First-principles data

With r2SCAN+rVV10, we obtain for orthorhombic BaCaBi3 in Pnna a d_NN(Bi–Bi) of 3.24 Å, a NN Ca–Bi separation of 3.27 Å and a NN Ba–Bi separation of 3.54 Å.
Calculations on orthorhombic CsAg2TaTe4 in Ama2 with r2SCAN+rVV10 yield a NN Ta–Te separation of 2.62 Å, a NN Ag–Te separation of 2.75 Å and a NN Cs–Te separation of 3.78 Å.
With r2SCAN+rVV10, we obtain for orthorhombic Sr2SnTe3 in Immm a NN Sn–Te separation of 3.23 Å and a NN Sr–Te separation of 3.28 Å.
With r2SCAN, we obtain for La2Pd5Al3 in Ibam a NN Pd–Al separation of 2.49 Å and a NN La–Pd separation of 2.97 Å.
With r2SCAN+rVV10, we obtain for triclinic Hg3Sb2Br2 in P-1 a NN Hg–Br separation of 2.56 Å and a NN Hg–Sb separation of 2.67 Å.
Calculations on orthorhombic Pu2ClF6 in Immm with r2SCAN+U yield a NN Pu–F separation of 2.28 Å and a NN Pu–Cl separation of 2.71 Å.
With r2SCAN+U, we obtain for NiB4O7 in P6522 a NN B–O separation of 1.43 Å and a NN Ni–O separation of 2.02 Å.
Calculations on L11 silver antimony telluride with r2SCAN+rVV10 yield a NN Ag–Te separation of 2.98 Å and a NN Sb–Te separation of 3.08 Å.
With r2SCAN+rVV10, we obtain for monoclinic CsAgInBr6 in C2 a NN Ag–Br separation of 2.60 Å, a NN In–Br separation of 2.61 Å and a NN Cs–Br separation of 3.54 Å.
Calculations on tetragonal Pt9In2Bi in P4/mmm with r2SCAN yield a NN Pt–In separation of 2.81 Å, a d_NN(Pt–Pt) of 2.82 Å and a NN Pt–Bi separation of 2.86 Å.
With r2SCAN, we obtain for Ba2CuTeO6 in C2/m a NN Te–O separation of 1.91 Å, a NN Cu–O separation of 1.96 Å and a NN Ba–O separation of 2.71 Å.
Calculations on cubic TiNbMnFe in F-43m with r2SCAN yield a NN Nb–Mn separation of 2.60 Å, a NN Ti–Fe separation of 2.60 Å and a NN Ti–Mn separation of 2.60 Å.
With r2SCAN, we obtain for monoclinic Ba2Ag7Zn2 in C2/m a NN Ag–Zn separation of 2.67 Å and a NN Ba–Ag separation of 3.36 Å.
Calculations on tetragonal SrCuZn6 in P4/mmm with r2SCAN yield a NN Cu–Zn separation of 2.49 Å, a d_NN(Zn–Zn) of 2.56 Å and a NN Sr–Zn separation of 3.25 Å.
Calculations on monoclinic La3Pd4Zn2 in C2/m with r2SCAN yield a NN Pd–Zn separation of 2.61 Å and a NN La–Pd separation of 2.89 Å.
Calculations on rhombohedral ZrHSeCl in R3m with r2SCAN+rVV10 yield a NN Zr–H separation of 2.05 Å, a NN H–Cl separation of 2.67 Å and a NN Zr–Se separation of 2.69 Å.
Calculations on Pd8AsP2 in C2/m with r2SCAN yield a NN Pd–P separation of 2.28 Å and a NN Pd–As separation of 2.50 Å.
Calculations on AuCu3-type PuPd3 in Pm-3m with r2SCAN yield a NN Pu–Pd separation of 2.93 Å.
With r2SCAN+rVV10, we obtain for tetragonal Cu2MgBr4 in I-42m a NN Cu–Br separation of 2.44 Å and a NN Mg–Br separation of 2.51 Å.
Calculations on orthorhombic NaCuThS3 in Cmcm with r2SCAN yield a NN Cu–S separation of 2.30 Å, a NN Th–S separation of 2.78 Å and a NN Na–S separation of 2.98 Å.
Calculations on rhombohedral Ga3O3N in R-3m with r2SCAN yield a NN Ga–N separation of 1.89 Å and a NN Ga–O separation of 1.91 Å.
Calculations on tetragonal AuSn4 in I4_1/a with r2SCAN yield a NN Au–Sn separation of 2.90 Å.
Calculations on orthorhombic Sr2NiCu3 in Fmmm with r2SCAN yield a NN Ni–Cu separation of 2.37 Å and a NN Sr–Cu separation of 3.20 Å.
With r2SCAN+rVV10, we obtain for FrZnBi in P-6m2 a NN Zn–Bi separation of 2.71 Å and a NN Fr–Zn separation of 4.11 Å.